Ba3Pd7In2 (R-3m) by r²SCAN → Ba 5p electron count per atom (filled states) 5.9, normalized first moment of the occupied Ba 5p projected density of states about E<sub>F</sub> -13.86 eV, Pd 4d electron count per atom (filled states) 9.5, normalized first moment of the occupied Pd 4d projected density of states about E<sub>F</sub> -2.74 eV, In 5s electron count per atom (filled states) 1.3, normalized first moment of the occupied In 5s projected density of states about E<sub>F</sub> -5.98 eV
AlCa<sub>2</sub>O<sub>6</sub>Rh (P2<sub>1</sub>/c) by r²SCAN → Al 3p electron count per atom (filled states) 0.6, normalized first moment of the occupied Al 3p projected density of states about E<sub>F</sub> -4.87 eV, Rh 4d electron count per atom (filled states) 6.7, normalized first moment of the occupied Rh 4d projected density of states about E<sub>F</sub> -4.30 eV, O 2p electron count per atom (filled states) 5.1, normalized first moment of the occupied O 2p projected density of states about E<sub>F</sub> -3.08 eV
CeFeSb<sub>2</sub> (C2/m) by r²SCAN → Sb 5s electron count per atom (filled states) 1.6, normalized first moment of the occupied Sb 5s projected density of states about E<sub>F</sub> -9.54 eV, Sb 5p electron count per atom (filled states) 3.6, normalized first moment of the occupied Sb 5p projected density of states about E<sub>F</sub> -2.95 eV
Ag<sub>4</sub>Al<sub>4</sub>Ca<sub>3</sub> (I-43m) by r²SCAN → Ag 4d electron count per atom (filled states) 9.8, normalized first moment of the occupied Ag 4d projected density of states about E<sub>F</sub> -5.71 eV, Al 3p electron count per atom (filled states) 2.9, normalized first moment of the occupied Al 3p projected density of states about E<sub>F</sub> -2.93 eV
Al<sub>2</sub>CoLa (Cmcm) by r²SCAN → Al 3p electron count per atom (filled states) 2.1, normalized first moment of the occupied Al 3p projected density of states about E<sub>F</sub> -2.95 eV
Sr2CaCl6 (P42/mnm) by r2SCAN+rVV10 → Cl 3p electron count per atom (filled states) 5.8, band center ε_3p − E<sub>VBM</sub> of occupied Cl states -1.06 eV
Ba<sub>2</sub>CaZn<sub>6</sub> (P6/mmm) by r²SCAN → Ba 5p electron count per atom (filled states) 6.0, normalized first moment of the occupied Ba 5p projected density of states about E<sub>F</sub> -13.76 eV, Zn 3d electron count per atom (filled states) 10, normalized first moment of the occupied Zn 3d projected density of states about E<sub>F</sub> -7.35 eV
CuRuSi<sub>2</sub>Y (I-4m2) by r²SCAN → Y 4d electron count per atom (filled states) 2.2, normalized first moment of the occupied Y 4d projected density of states about E<sub>F</sub> -2.87 eV, Ru 4d electron count per atom (filled states) 7.6, normalized first moment of the occupied Ru 4d projected density of states about E<sub>F</sub> -2.70 eV, Cu 3d electron count per atom (filled states) 9.6, normalized first moment of the occupied Cu 3d projected density of states about E<sub>F</sub> -4.01 eV
Sn<sub>3</sub>Y<sub>3</sub>Zn (C2/m) by r²SCAN → Y 4d electron count per atom (filled states) 2.2, normalized first moment of the occupied Y 4d projected density of states about E<sub>F</sub> -1.96 eV, Zn 3d electron count per atom (filled states) 9.9, normalized first moment of the occupied Zn 3d projected density of states about E<sub>F</sub> -7.76 eV, Sn 5s electron count per atom (filled states) 1.4, normalized first moment of the occupied Sn 5s projected density of states about E<sub>F</sub> -7.76 eV
BiGe<sub>3</sub>La<sub>2</sub>Pd<sub>4</sub> (P-4m2) by r²SCAN → Ge 4s electron count per atom (filled states) 1.5, normalized first moment of the occupied Ge 4s projected density of states about E<sub>F</sub> -8.69 eV, Ge 4p electron count per atom (filled states) 2.8, normalized first moment of the occupied Ge 4p projected density of states about E<sub>F</sub> -3.03 eV, Bi 6s electron count per atom (filled states) 1.7, normalized first moment of the occupied Bi 6s projected density of states about E<sub>F</sub> -11.40 eV
AuBr<sub>2</sub>Ca<sub>6</sub>N<sub>3</sub> (P-3m1) by r²SCAN → Au 5d electron count per atom (filled states) 9.9, band center ε_5d − E<sub>VBM</sub> of occupied Au states -3.22 eV, N 2p electron count per atom (filled states) 4.9, band center ε_2p − E<sub>VBM</sub> of occupied N states -0.38 eV, Br 4p electron count per atom (filled states) 5.7, band center ε_4p − E<sub>VBM</sub> of occupied Br states -3.90 eV
Ba<sub>4</sub>Nb<sub>3</sub>O<sub>12</sub>Pu (Im-3m) by r2SCAN+U → Ba 5p electron count per atom (filled states) 5.9, normalized first moment of the occupied Ba 5p projected density of states about E<sub>F</sub> -14.16 eV, Pu 6d electron count per atom (filled states) 1.4, normalized first moment of the occupied Pu 6d projected density of states about E<sub>F</sub> -5.83 eV, Pu 5f electron count per atom (filled states) 5.2, normalized first moment of the occupied Pu 5f projected density of states about E<sub>F</sub> -1.32 eV